At the PBEsol+DMFT level, Ba2CuO4 (I4/mmm) shows a largest lasting moment of a d shell in the paramagnet of 0.027 μB, a largest instantaneous moment of a d shell of 0.888 μB and a mass enhancement of the quasiparticles of 1.069.
According to r²SCAN+D3(BJ), Ti3S3Se2Te (No. 146) has a lowest optical phonon at the zone centre (negative if imaginary) of 102.3 cm⁻¹.
According to DD-r²SCANH, ScInSe3 (No. 11) has a calculated band gap of 2.44 eV.
At the HSE level, K2VI3F (No. 71) shows a net moment of 0.43 μB per atom.